Simulation summary

Crystal; Symmetry; Case; Functional; Remark; Result
BaPtAl2(001) surface; #63; slab thickness = 14.6 Å; HSE12s; doubtful: it includes the strain energy of another functional's geometry; surface energy σ 0.99 J/m^2
Ca2Au3Ga4Al; C222; Ge substituting for Ga (site 2 of 3), 1 in 12; r2SCAN+SOC; doubtful: it includes the strain energy of another functional's geometry; energy of substitution 0.40 eV
HfAuCuIn(110) surface; #216; slab thickness = 9.2 Å; optB88-vdW; doubtful: it includes the strain energy of another functional's geometry; surface energy σ 1.30 J/m^2
Co2Pt; -; film with its surfaces parallel to the (001) planes, approximately 11 Å thick, with Fe on the outermost Co sites; DFT-LDA; -; magnetic moment 1.45 μ_B/atom
Rh2Ga2Ge; #164; neutral Rh on the Ge site (Rh_Ge), relative to the pure elements, supercell of 30 atoms; r2SCAN meta-GGA; -; formation enthalpy 1.31 eV
Ga3Al2PSb4; R3m; (11-20) surface, 8.5 Å film; HISS+SOC; -; calculated direct band gap 1.843 eV
Ge4SSe3; #4; Ga atom occupying a Ge lattice site (Ga_Ge) (site 4 of 4), 1 out of 16; HSE06 hybrid DFT; doubtful: it includes the strain energy of another functional's geometry; energy of substitution 0.17 eV
Cd3HgS4; #115; -; HSE06 hybrid DFT; -; "calculated largest gap near E_F 1.600 eV; calculated E_gap (HOMO-LUMO) 1.600 eV"
PbSn2S2Se; #36; -; HISS; -; electron effective mass 0.30 m₀
In7N2PAs4; #44; neutral native P interstitial (P_i), simulation box of 28 atoms; HSE06 hybrid DFT; -; "calculated E_gap (HOMO-LUMO) 0.099 eV; total magnetization of the cell 1 Bohr magnetons; highest spin magnetic moment among all atomic sites 0.142 Bohr magnetons"
ZrSn3S8; #164; Br atom occupying a S lattice site (Br_S) (site 4 of 4), 1 out of 24; r2SCAN+D3(BJ); doubtful: the moment doesn't fit the electron count, so bands are partly filled on this k-mesh; "total magnetization of the cell 0.517 Bohr magnetons; highest spin magnetic moment among all atomic sites 0.045 Bohr magnetons"
ZrNb2Te6; #12; nanosheet, 2 monolayers; r2SCAN+rVV10; doubtful: the cells may differ in a second way, such as a distortion that only some of them made, so their differences needn't come from the stated change; density of states within about 0.2 eV of the Fermi energy 0.651 states/eV per atom
Y6In2CO; Fm-3m; -; MS1; -; density of states within about 0.4 eV of the Fermi energy 0.406 states/eV per atom
PtPd8Zn2(100) surface; #12; slab thickness = 13.4 Å; DFT (PBEsol); -; surface energy σ 2.02 J/m^2
TaNbW2(110) surface; #123; slab thickness = 11.3 Å; vdW-DF3-opt1; -; density of states within about 0.2 eV of the Fermi energy 0.802 states/eV per atom
Hg3ZrS2Cl6; #14; neutral Cl on the S site (Cl_S), simulation box of 48 atoms; HSE06 hybrid DFT; -; "calculated largest gap near E_F 2.212 eV; calculated E_gap (HOMO-LUMO) 1.143 eV; total magnetization of the cell 1 Bohr magnetons; highest spin magnetic moment among all atomic sites 0.297 Bohr magnetons"